Cu2HfS3 (C2/m, #12)
functional: r2SCAN
mean Bader charge (Cu): 0.46 e
mean Bader charge (Hf): 2.14 e
mean Bader charge (S): -1.02 e

Cs5Sb2I2 (Cmce, #64)
functional: r2SCAN+rVV10
formation energy: -1.12 eV per atom

PtSbS (Pca2_1, #29)
functional: r2SCAN
electrons per atom (filled shells, S 3p): 4.5
band centre from the Fermi level (filled shells, S 3p): -4.20 eV

Ba2PdZn4Ge3 (P-4m2)
functional: r2SCAN
quadrupole coupling size (Pd): 164 MHz
highest NQR line (Pd): 49.3 MHz

Sr2Pd3GaSi4 (P-4m2)
functional: r2SCAN
mean Bader charge (Sr): 1.37 e
mean Bader charge (Pd): -1.01 e
mean Bader charge (Ga): 0.10 e
mean Bader charge (Si): 0.05 e

RbAg2BiCl6 (R3, #146)
functional: r2SCAN+rVV10
energy above hull: 37 meV/atom
cohesive energy: 2.98 eV/atom
density: 4.31 g/cm³
formation energy with spin-orbit coupling: -1.174 eV/atom

Co2Ni (I41/amd)
functional: r2SCAN
width of hyperbolic range: 0.00 eV
mean interband ε2 from 800 to 2500 nm: 40

triclinic Rb2Cr2O7 (P-1, #2)
functional: r2SCAN
energy above hull: 0.0 meV/atom
cohesive energy: 4.61 eV/atom
density: 3.26 g/cm³
measured: Rb2Cr2O7 (triclinic, P-1): density = 3.125 g/cm³

W2Rh9Pt (P4/mmm, #123)
functional: r2SCAN
interband ε2 (0.5 eV): 107
interband ε2 (0.75 eV): 94
interband ε2 (1 eV): 78
interband ε2 (1.25 eV): 66
interband ε2 (1.5 eV): 65
interband ε2 (2 eV): 45

Na3U3SnS8 (R-3m)
functional: HSE06
theoretical band gap: 0.70 eV

C7H7ClN4O (P-1)
functional: r2SCAN+rVV10
mean Bader charge (C): 0.38 e
mean Bader charge (H): 0.07 e
mean Bader charge (O): -1.14 e
mean Bader charge (N): -0.45 e
mean Bader charge (Cl): -0.21 e

Mg5In4 (I4/mmm, #139)
functional: r2SCAN
volume: 22.9 Å³ per atom

BaSr6Ag2 (C2/m, #12)
functional: r2SCAN
nearest neighbours (Sr–Ag): 3.16 Å
nearest neighbours (Ba–Sr): 4.42 Å

IrAlSi (Amm2, #38)
functional: r2SCAN
formation energy: -0.66 eV per atom

Ti2Co3 (I4/mmm, #139)
functional: r2SCAN
interband ε2 (3 eV): 28
interband ε2 (5 eV): 9.1

Mg2Zn2In (Cmmm)
functional: r2SCAN
states at the Fermi level: 0.32 per eV per atom

HoAgTe2 (P-42_1m, #113)
functional: HSE06
remark: 4f levels left out
theoretical least direct gap: 1.45 eV
theoretical band gap with spin-orbit coupling: 1.34 eV
theoretical least direct gap with spin-orbit coupling: 1.38 eV

Hf2Pd3Au4 (C2/m, #12)
functional: r2SCAN
unscreened plasma energy of free electrons: 3.56 eV
least unscreened plasma energy over polarisations: 3.17 eV
lowest plasmon: 11.51 eV
sunlight absorbed by an opaque piece: 48 %
daylight through a 10 nm film: 23 %
width of hyperbolic range: 0.00 eV

Sr2PdCu4Ga3 (P-4m2, #115)
functional: r2SCAN
resistivity times mean free path along worst axis: 22.5 ×10⁻¹⁶ Ω m²

Zr3CoNiPdAl3 (P-6, #174)
functional: r2SCAN
quadrupole coupling size (Al): 3.33 MHz
highest NQR line (Al): 0.951 MHz

KErCl4 (C2/c, #15)
functional: HSE06
remark: 4f levels left out
theoretical least direct gap: 6.48 eV

Sr3Au2In (P4/mmm, #123)
functional: r2SCAN
reflectance (450 nm): 37 %
reflectance (550 nm): 51 %
reflectance (633 nm): 62 %
reflectance (650 nm): 62 %

Ag2Sn3I8 (C2/m, #12)
functional: r2SCAN+rVV10
band centre from the valence band top (filled shells, I 5p): -2.30 eV

TaSeAt (F-43m, #216)
functional: r2SCAN+rVV10
states at the Fermi level: 0.64 per eV per atom

CsCu3S2 (P-3m1, #164)
functional: r2SCAN+rVV10 shifted to the HSE06 gap
refractive index at long wavelengths: 2.20
electronic permittivity: 4.86
refractive index at 589 nm: 2.40
birefringence at long wavelengths: 0.261
birefringence at 589 nm: 0.435
Abbe number: 6.1

Sr3Zn2As4 (C2/m, #12)
functional: r2SCAN+rVV10
reflectance (450 nm): 40 %
reflectance (550 nm): 36 %
reflectance (633 nm): 33 %
reflectance (650 nm): 32 %

Dy5NiPb3 (P6_3/mcm, #193)
functional: r2SCAN
mean Bader basin volume (Dy): 19.4 Å³
mean Bader basin volume (Ni): 23.1 Å³
mean Bader basin volume (Pb): 40.0 Å³

ScTiAl6 (P-6m2, #187)
functional: r2SCAN
permittivity at 633 nm (ε1): 6.0
permittivity at 633 nm (ε2): 29

C12H16AgClN4O6 (P-421c)
functional: r2SCAN+rVV10
electron density of states mass: 13 m_e
effective density of conduction states at 300 K: 1.2e+21 per cm³
distance to the next conduction band: 0.00 eV
hole mass: 23 m_e
hole density of states mass: 15 m_e
effective density of valence states at 300 K: 1.5e+21 per cm³

PdAg4Au7 (P-1)
functional: r2SCAN
elastic constant (C44): 28.1 GPa
elastic constant (C55): 27.6 GPa
elastic constant (C66): 35.2 GPa
elastic constant (C14): 1.1 GPa
elastic constant (C15): -12.3 GPa
elastic constant (C16): -0.6 GPa

Ba6Pt2Br3Cl (C2/m, #12)
functional: r2SCAN+rVV10
states at the Fermi level: 0.43 per eV per atom

Co3Mn5O16 (Cm, #8)
functional: r2SCAN+U shifted to the HSE06 gap
refractive index at long wavelengths: 2.71
electronic permittivity: 7.35
refractive index at 589 nm: 2.96
birefringence at long wavelengths: 0.146
birefringence at 589 nm: 0.187
onset of direct absorption at 1 per μm: 2.80 eV